DFT results

At the r2SCAN with HSE06 band edges level, Zn vacancy in Zn8TeSe7 [F-43m] (site 16e at 0.62 0.62 0.62, in the growth that favours it most) (remark: further charges may be stable) shows a formation energy with Fermi level at valence band top (charge +2) of 2.53 eV, a formation energy with Fermi level at valence band top (charge -1) of 2.82 eV and a formation energy with Fermi level at valence band top (charge -2) of 3.48 eV.